[LAK] thortveitite-type As2Cd2O7, (110)-oriented surface, film thickness 16.4 Å: ionization potential = 7.6 eV
[DFT (LDA)] GeO4Pb (Pmn21), neutral Ge on the Pb site (GePb), supercell size: 24 atoms: mean outward shift of the defect site's first shell of neighbours = -0.194 Å, largest shift of a host atom = 0.348 Å
[PET-OMat-S (machine-learned potential)] TiAgZn3P4 (P-43m), S substituting for P, 1 in 16: substitution energy = -1.6 eV
[DFT-HSE06] B1 BaTe, (110)-oriented surface, film thickness 7.4 Å: ionization potential = 4.0 eV [measured: BaTe (cubic, Fm-3m): ionisation energy 4.8 eV (298 K, photoelectric threshold)]
[DFT-PBEsol] SrAg2 (Imma), (110) surface, 4.0 Å film: computed band gap = 0.0 eV
[HSE06@PBE] ordered Hf0.5Zr0.5O2 (Pc), (010)-oriented surface, film thickness 10.1 Å: electron affinity = 3.0 eV
[rev-vdW-DF2] WCrSi4 (C2/m), (100) surface, 3.8 Å film (remark: doubtful): work function = 4.5 eV
[DFT-PBEsol] As2CaCo2 (I4/mmm), Cu incorporated on the Co sublattice (CuCo), Cu doping level: 10%: density of states within about 0.4 eV of the Fermi level = 0.662 states/eV per atom, spin polarisation near the Fermi level = -0.82 %, net spin moment of the cell = 5.36 μB, largest spin moment on one atom = 0.610 μB
[GLLB-SC] F6Pb2Sr (P-3m1): hole mass (harmonic mean over directions) = 5.561 m_e
[DFT-r2SCAN] ordered Ge0.375Si0.625 (Pm), Sb incorporated on the Ge sublattice (SbGe) (site 2 of 3), 1 out of 12 (remark: doubtful): substitution energy = 1.0 eV
[vdW-DF-C09] CdMgO3Zn (P3m1), (11-20)-oriented surface, film thickness 10.1 Å: ionization potential = 5.4 eV
[TPSS] gamma-InSe (R3m), sheet, 1 ML (remark: doubtful: it includes the strain energy of another functional's geometry): formation energy = -0.5 eV/atom
[DFT-PBEsol] stephanite (Ag5S4Sb): formation energy = -0.1 eV/atom
[DFT-PBEsol] ordered Zr0.25Ti0.75Si2 (Amm2): lattice constant a = 7.161 Å, lattice constant b = 3.563 Å, lattice constant c = 13.69 Å
[DFT-PBE] C2HfMo (P-3m1), Na incorporated on the Hf sublattice (NaHf), 1 out of 9: density of states within about 0.4 eV of the Fermi level = 0.389 states/eV per atom
[DFT-PBEsol] GaInPSb (R3m), neutral Ga on the In site (GaIn), 28-atom supercell, -0.75% in-plane biaxial strain, (0001)-oriented in the ordered crystal's frame, pure-element reservoirs: formation energy = -0.1 eV
[DFT-PBEsol] CrO4V-III: computed gap between filled and empty levels = 0.528 eV
[DFT-PBEsol] Y4As2S3 (P-6m2): computed gap between filled and empty levels = 0.000 eV
[DFT-PBE] Cd3S2Se2Zn (Cm), (010)-oriented surface, film thickness 8.4 Å: mean distance to the nearest neighbour = 2.453 Å, distance between the film's outermost nuclei = 6.887 Å, shortest distance between two atoms = 2.306 Å
[DFT-PBE] CaH4CdO4, neutral H vacancy (site 1 of 2) in a sheet, 20-atom cell (remark: doubtful): electron affinity = 4.5 eV
[PBE+D3(BJ)] S4Se2Sn2Ti (Cm): volume = 22 Å³/atom
[DFT-PBEsol] CdHgSeTe (P3m1), (11-20) surface, 8.9 Å film: electron affinity = 4.4 eV
[DFT-PBE] ordered Hf0.5Zr0.5Se2 (I-4m2), (100)-oriented surface, film thickness 10.5 Å: computed smallest direct gap = 0.803 eV
[DFT-PBE] D024 HfPd3 (P63/mmc), (0001) surface, 7.0 Å film: density of states within about 0.2 eV of the Fermi level = 0.372 states/eV per atom